| Compound | Symmetry | Case | Method | Remark | Result |
|---|---|---|---|---|---|
| Co3Al | Fm-3m | Fe_Co center (next to 4 Al and 4 Co), 1 in 24 | DFT-r2SCAN | - | lattice constant a 5.663 Å; mean distance from the doped site to its 8 nearest neighbours 2.457 Å; change in volume per atom 0.384 % |
| In2Al3P5(11-20) surface | R3m | 4.0 Å film | optB88-vdW | - | electron affinity 3.86 eV |
| Mg3Si2(100) surface | P4_32_12 | 10.4 Å film | DFT (LDA) | - | theoretical band gap 0.00 eV |
| Ba6SSe3Te2 | C2/m | neutral Ba interstitial, 36-atom cell, from the pure elements | DFT-HSE06 | doubtful: it includes the strain energy of another functional's geometry | defect formation energy 2.80 eV |
| Mg3IrCu2 | P-3m1 | Vac_Mg^× center (next to 7 Cu, 1 Ir and 6 Mg), 48-atom cell, from the pure elements | DFT-r2SCAN | - | defect formation energy 1.23 eV |
| Sn3Ge4Se2Te5 | Cm | S_Te center (site 4 of 5), 6.67% S | PBE0-1/3 | doubtful | theoretical widest gap near the Fermi level 1.083 eV; theoretical gap between filled and empty levels 1.083 eV |
| CsAlSe2(001) surface | C2/c | 5.5 Å film | HSEsol | - | theoretical band gap 3.45 eV |
| SrMgCu2Zn2(11-20) surface | P-3m1 | 4.3 Å film | DFT-HSE06 | - | theoretical band gap 0.00 eV |
| Mn2Ni4Zn3 | C2/m | (100) surface, 11.2 Å film | DFT (LDA) | - | work function 3.83 eV |
| CuAsF5 | C2/c | 2D slab, 1 layer | r2SCAN+D3(BJ) | not the ground state | hole mass (harmonic mean over directions) 1.461 m_e; largest spin moment on one atom 0.783 μB |
| ScOI | - | S_O center (site 2 of 2) in a sheet, 1 in 8 | DFT-HSE06 | doubtful | ionization energy 6.48 eV |
| NbWB(100) surface | Cmcm | 9.7 Å film | BEEF-vdW | doubtful: it includes the strain energy of another functional's geometry | surface energy 4.07 J/m2 |